| Formula | Symmetry | Theory | Calculated offset of the lowest direct bandgap above the fundamental bandgap with the GLLB-SC functional [eV] |
|---|---|---|---|
| Ba3CrO6 | Cmc21 | GLLB-SC | 0.01 |
| wurtzite BeO | P63mc | GLLB-SC | 0.00 |
| AgZnGaS3 | I-42d | GLLB-SC | 0.00 |
| Zn2Ge3O8 | P4332 | GLLB-SC | 0.06 |
| AgMg2GaTe4 | I-42m | GLLB-SC | 0.00 |
| Cs2GeTe4 | Pnma | GLLB-SC | 0.02 |
| TlYP2Se6 | P21 | GLLB-SC | 0.19 |
| ScInO3 | Ibca | GLLB-SC | 0.00 |
| Bi2Ga4O9 | Pbam | GLLB-SC | 0.04 |
| GeAs2Te4 | R-3m | GLLB-SC | 0.19 |